DFT results

HSE06 on r2SCAN geometries run on bulk ZnO (P63mc) in which gallium occupies 6.25% of the zinc positions (impurity density 2.6×10²¹ cm⁻³), neutral dopants in a periodic supercell, undoped r2SCAN lattice parameters, without SOC (remark: not checked against measurements) finished: number of free electrons per dopant = 1, calculated band gap of the undoped host = 2.514 eV
optB88-vdW//rev-vdW-DF2 run on Me-amd adsorbed on Al/Co-terminated CoAl(110), Me-amd: N,N'-dimethylacetamidinate (remark: the same calculation in rev-vdW-DF2 missed its lab check) finished: formation energy (against CH4(g), NH3(g) and H2(g)) = 2.75 eV
r2SCAN meta-GGA run on symmetrical tilt grain boundary (11-24)[1-100] in hcp ruthenium finished: radius of the largest interstitial hole, to the nearest nucleus = 2.19 Å
HSE06 hybrid DFT run on alpha-quartz SiO2 in P3221, N on O's site, in its lowest form at each charge (remark: the supercell may bias an open shell's anisotropy; not checked against measurements) finished: transition level above the valence band top at a hydrostatic volume change of -1.5% (+1/0) = 1.338 eV, transition level above the valence band top at a hydrostatic volume change of +1.5% (+1/0) = 1.344 eV, transition level above the valence band top at -2% biaxial strain in the (001) plane (+1/0) = 1.352 eV, transition level above the valence band top at +2% biaxial strain in the (001) plane (+1/0) = 1.323 eV, transition level above the valence band top at -1% strain under uniaxial stress along [100] in the most favourable orientation (+1/0) = 1.343 eV, transition level above the valence band top at +1% strain under uniaxial stress along [100] in the most favourable orientation (+1/0) = 1.333 eV
r2SCAN+rVV10//rev-vdW-DF2 run on the reaction CH3* → CH2* + H* on Al/Ni-terminated NiAl(110) precovered with 8.5 CH3 per nm², 0.94 nm² cell (remark: the same calculation in rev-vdW-DF2 missed its lab check on clean surfaces' barriers; the layer rearranges into a higher form than its reference, and a lower one may exist) finished: activation barrier from the adsorbed reactant = 0.89 eV, reverse activation barrier from the separately adsorbed products = 0.53 eV, energy of the transition state less that on the clean surface, both relative to the gas = 0.98 eV
PBE0-D3(BJ)//ωB97X-D3(BJ) run on gaseous GaCl2(NMe2), name: dichloro(dimethylamido)gallium (remark: not checked against measurements) finished: adiabatic ionization energy = 8.23 eV, adiabatic electron affinity = 1.21 eV, anion vertical detachment energy = 2.28 eV
HSE06 hybrid DFT run on P42/nmc tetragonal HfO2 containing 12.5% scandium and 12.5% tantalum on the metal sites, zero stress, one Hf24Sc4Ta4O64 special quasirandom structure (SQS) (remark: not checked against measurements; the tetragonal cell is distorted, and is tetragonal only on average) finished: mean optical permittivity = 4.47
B2GP-PLYP-D3(BJ)//ωB97X-D3(BJ) run on gas-phase dissociative attachment (e + YCl3(OH2) → Cl + YCl2(OH2)⁻, anion made up of weakly associated fragments) (remark: not checked against measurements) finished: thermochemical threshold energy at 0 K = 4.63 eV
harmonic transition-state theory on r2SCAN+rVV10//rev-vdW-DF2 run on the reaction CHCHCHCHC* → CHCHC* + C2H2* on Mo(321) (remark: the same calculation in rev-vdW-DF2 missed its lab check on barriers) finished: log10 of the forward rate constant in s⁻¹ (200 °C) = 5.0, log10 of the forward rate constant in s⁻¹ (300 °C) = 6.4, log10 of the forward rate constant in s⁻¹ (400 °C) = 7.4, log10 of the backward rate constant in s⁻¹ (300 °C, per site at unit coverages) = 0.2
r2SCAN-D4//ωB97X-D3(BJ) run on gas-phase dissociation Fe(acac)2 → Fe(acac) + acac, acac: acetylacetonato (remark: not checked against measurements; a ground state's spin is unsure) finished: bond dissociation energy at 0 K = 4.91 eV
HSE06 hybrid DFT run on diamond cubic silicon, Y_i center, total magnetic moment 0 μB for q = +3 and 1 μB for q = +2 (remark: such values missed their lab check) finished: relaxation energy (charge +3, from the geometry of charge +2) = 0.07 eV, Huang Rhys factor (charge +3, from the geometry of charge +2) = 2.3, effective phonon energy (charge +3, along the +3/+2 configuration coordinate) = 30 meV, relaxation energy (charge +2, from the geometry of charge +3) = 0.06 eV, Huang Rhys factor (charge +2, from the geometry of charge +3) = 2.2, effective phonon energy (charge +2, along the +3/+2 configuration coordinate) = 30 meV
LDA on rescaled PBEsol geometries run on TiN in Fm-3m, step along [011] on the (100) surface, unreconstructed, one layer high, from the vicinal (9 -1 1) surface with terraces 13.4 Å wide, second lowest-energy edge termination in PBEsol at midway chemical potentials, whose least coordinated atom is Ti with 3 neighbours, with 0.5 fewer N atoms per period than the crystal and its terraces would have (remark: such dipoles came out smaller than the few measured ones) finished: step dipole moment per period (positive if it lowers the work function) = -0.139 D
DFT (PBEsol) run on S substituting for Al at the metastable form of the coincidence interface of IrAl(110) with O-terminated α-quartz SiO2(0001), Γ = 1/1.27 atoms/nm², 10:6 interface supercell, twisted by 0°, SiO2 lattice strained 1.4% and -0.6% (remark: not checked against measurements; an idealized interface, with no sites tried inside the SiO2; the partner has distorted; the clean interface may be only metastable; the solute relaxes over 1 Å off that site) finished: segregation energy from a substitutional site in bulk IrAl (negative if bound) (most stable site) = -2.74 eV
r2SCAN meta-GGA run on cuprite cuprous oxide, V_O-N_O pair, charge state -1 (remark: such values missed their lab check) finished: initial-state O 1s binding-energy shift from the perfect crystal (mean over 3 atoms 3.3 Å from the defect's centre) = -0.66 eV, initial-state O 1s binding-energy shift from the perfect crystal (one atom 5.2 Å from the defect's centre) = -0.55 eV
r2SCAN+rVV10 run on a free-standing (001) film of 6 cation layers cut from monoclinic (P21/c) ZrO2, with 1 HF taken up on each face per 27 Å² cell (remark: not checked against measurements) finished: mean bond length of OH bound to 2 cations (at the surface) = 2.18 Å, mean Bader charge of OH bound to 2 cations (at the surface) = -0.69 e
transition-state theory on HSE06-D3(BJ)//r2SCAN+rVV10 run on amorphous Si3N4 with 4.3 NH2 and 4.3 NH per nm², carrying the product of RuO4 → RuO4* (with new covalent bonds), reaction RuO2(μ-O)2* + H2 → (RuO2(μ-O)2·H2)* (with its H-H bond parted), cell footprint 1.16 nm², gas pressure set to 10 Pa (remark: not checked against measurements; a spin crossing wasn't calculated; its edge-sharing tetrahedra may be unusually reactive; one patch of a glass that a learned potential made; the precursor's own reaction is doubtful; the slab has a lower form) finished: log10 of the net rate per site in s⁻¹, ignoring competing reactions (150 °C) = -6.6, log10 of the net rate per site in s⁻¹, ignoring competing reactions (250 °C) = -4.9, log10 of the net rate per site in s⁻¹, ignoring competing reactions (350 °C) = -3.7, log10 of the net rate per site in s⁻¹, ignoring competing reactions (450 °C) = -2.9
r2SCAN+rVV10 run on bare monoclinic HfO2(001), etch step *OH + *OH → *O + H2O(g) (H2O forming from OH and a neighbouring OH; once the site has reacted with 2 HF), 1.06 nm² cell (remark: the surface is metastable, as it has a lower form) finished: Bader charge of the reacting H atom at the transition state = 0.66 e
harmonic transition-state theory on r2SCAN+rVV10//rev-vdW-DF2 run on formation of HN(CH3)2* and Si* from SiN(CH3)2* and H* on the Si-terminated IrSi (011) facet (axis convention b < a < c) (remark: the same calculation in rev-vdW-DF2 missed its lab check on barriers) finished: log10 of the forward rate constant in s⁻¹ (200 °C, per site at unit coverages) = 2.0, log10 of the forward rate constant in s⁻¹ (300 °C, per site at unit coverages) = 3.9, log10 of the forward rate constant in s⁻¹ (400 °C, per site at unit coverages) = 5.3, log10 of the backward rate constant in s⁻¹ (300 °C, per site at unit coverages) = 3.8
CCSD(T)//ωB97X-D3(BJ) run on the gas-phase dissociation CH2tBu → CH3C(CH)(CH3)2 + H, parent molecule: neopentyl radical (remark: not checked against measurements; a ground state's spin is unsure) finished: bond dissociation energy at 0 K = 4.60 eV
rev-vdW-DF2 run on reaction Al(CH3CH(CH2)CH3)2(CH3O)* → Al(CH3CH(CH2)CH3)(CH3O)* + CH3CH(CH2)CH3* on Al-terminated Al3Ta(110) (remark: this method missed its lab check; a bond is so stretched that an adsorbate may be little more than its pieces; the path may not begin at the reactant's pose; the top lies below the separated reactants or products) finished: activation barrier from the adsorbed reactant = 0.13 eV
B2GP-PLYP-D3(BJ)//ωB97X-D3(BJ) run on the gas-phase dissociative ionization e⁻ + SiOF2 → SiOF + F⁺ + 2 e⁻ (remark: not checked against measurements) finished: thermochemical threshold energy at 0 K = 23.50 eV
TASK on r2SCAN geometries run on InAs:S (F-43m, N_S = 2.8×10²⁰ cm⁻³, 1.56% of As sites), periodic doping, neutral charge state, lattice vectors held at pristine r2SCAN+rVV10 values, SOC off (remark: not checked against measurements; the sampled k-points may miss some valleys) finished: Fermi level above the conduction band edge = 1.137 eV
RPBE at r2SCAN's lattice run on IGZO (InGaZnO4) in P2/m, monoclinic, O_i-Al_Zn pair, Ga and Zn arranged in rows, defect of C1 symmetry in the +1 charge state finished: bond length O-O (at the defect) = 1.460 Å, mean distance from Al to 4 O neighbours (for the defect's Al) = 1.831 Å
r2SCAN with HSE06 band edges + a hydrogenic model with r2SCAN's band mass run on zincblende GeSi, Sb_Si center (remark: this method missed its lab check) finished: transition level above valence band (+1/0) = 1.07 eV, transition level below conduction band (+1/0) = 0.02 eV